r²SCAN+rVV10 run on hydroxylated α-cristobalite SiO2(101) (single silanols, 4.9 OH/nm²), band of the bend of OH bonded to Si (mixed with the Si-O stretch of OH bonded to Si; motion of the slab's own bonds; the higher in wavenumber of 2 such; one mode per cell) at the reacting site after the step O-SiMe3* + [AlMe2(OiPr)]2 → O-Al2Me3(OiPr)2* + SiMe4 (earlier: SiMe3(NMe2) binds at O-H and loses NMe2 as HNMe2), 1.6 nm² surface cell (remark: the product may have lower forms) finished: participation of the named motion in the band = 43 %
r²SCAN+rVV10 run on amorphous HfO2 slab bearing 6.7 OH per square nanometer of surface, band of the Hf-Cl stretch of Cl bonded to Hf (mixed with the antisymmetric Hf-O stretch of OH bonded to two Hf; Hf-O stretch of OH bonded to two Hf; 2 modes per cell) at the reacting site before the step O-H* + O-HfCl3* → (O)2HfCl2* + HCl (earlier: HfCl4 binds at O-H and loses Cl as HCl), 1.2 nm² surface cell (remark: one small patch, and a learned potential made the glass; less sure, as it couples to atoms that were held) finished: participation of the named motion in the band = 39 %
r²SCAN+rVV10 run on bare ruthenium (0001) substrate, band of the umbrella of CH3 bonded to N (mixed with the antisymmetric deformation of CH3 bonded to Si; 2 modes per cell) at the reacting site after the step SiMe3* → SiMe2* + Me* (earlier: SiMe3(NMe2) dissociates at its bond to NMe2), 1.0 nm² surface cell (remark: the product may have lower forms) finished: participation of the named motion in the band = 63 %
r²SCAN+rVV10 run on β-Si3N4(0001) with 6.0 NH2 and 6.0 NH per nm², band of the bend of NH bonded to two Si (the lower in wavenumber of 2 such; 2 modes per cell) at the reacting site before the step N-H* + MoCl5 → N-MoCl4* + HCl, 1.5 nm² cell finished: participation of the named motion in the band = 69 %
r²SCAN+rVV10 run on hydroxylated α-Al2O3(0001) slab bearing 15.3 bridging OH per square nanometer of surface, band of the bend of OH bonded to two Al (mixed with the rock of CH3 bonded to Si; the lower in wavenumber of 2 such; 6 modes per cell) at the reacting site before the step O-SiMe3* + TiCl4 → O-TiCl3* + SiMe3Cl (earlier: SiMe3(NMe2) binds at O-H and loses NMe2 as HNMe2), 1.4 nm² surface cell finished: participation of the named motion in the band = 67 %